Computed values

WMo3Se4S2Te2 [Pm]
functional: optB88-vdW
volume: 22.3 Å³/atom

ordered PbTe0.75S0.25 [Pm-3m]
functional: DFT (PBE)
remark: doubtful: the gap is so narrow that the bands may be crossed or inverted
theoretical band gap: 0.13 eV